Computed values

| Crystal | Space group | Functional | Shear modulus of elasticity [GPa] | Young's modulus E [GPa] |
|---|---|---|---|---|
| monoclinic Sn₃SbSe₆ | P2₁/m, #11 | r2SCAN+rVV10 | 11 | 29 |
| triclinic Zr₇N₈ | P1̄, #2 | GGA-PBEsol | 155 | 383 |
| cubic Mn₃Pd₉In₃Al | Pm3̄m, #221 | r²SCAN | 31 | 87 |
| orthorhombic CdAlON | Pca2₁, #29 | r²SCAN | 62 | 163 |
| tetragonal ScTi₂TaRu₄ | P4/mmm, #123 | r²SCAN | 112 | 286 |
| Y2MgGe2 | P4/mbm | r²SCAN | 62 | 147 |
| tetragonal Ag₂CuPSe₄ | I4̄2m, #121 | r2SCAN+rVV10 | 15 | 42 |
| tetragonal CdAs₄ | P4₁2₁2, #92 | r2SCAN+rVV10 | 23 | 61 |